Simulation summary

Calculations on an O vacancy with added H near the interface of orthorhombic Hf0.5Zr0.5O2(100) on amorphous SiO2 (1.9 Å into the amorphous SiO2 from interface 1) with r2SCAN meta-GGA (remark: one site in one model; the passivant doesn't stay bonded at the defect; this method missed its lab check) yield an O–H interatomic distance, q = +1 of 0.966 Å, a harmonic wavenumber of the O-H stretching vibration for charge state +1 of 3740 cm⁻¹, an anharmonic O–H stretching frequency, charge state +1 of 3560 cm⁻¹, a harmonic O-D stretch wavenumber at charge state +1 of 2723 cm⁻¹ and an O-D local vibrational mode (LVM) frequency with anharmonic correction, charge state +1 of 2627 cm⁻¹.

Calculations on a Ge dangling bond (backed by two Si and one Ge) with added OH near the interface of SiO2 on relaxed Si0.5Ge0.5(001) (0.9 Å into the Si0.5Ge0.5 from interface 1) with r2SCAN meta-GGA (remark: one site in one model; this method missed its lab check) yield an O–H interatomic distance, q = 0 of 0.964 Å, a harmonic wavenumber of the O-H stretching vibration for charge state 0 of 3792 cm⁻¹, an anharmonic O–H stretching frequency, charge state 0 of 3623 cm⁻¹, a harmonic O-D stretch wavenumber at charge state 0 of 2761 cm⁻¹ and an O-D local vibrational mode (LVM) frequency with anharmonic correction, charge state 0 of 2670 cm⁻¹.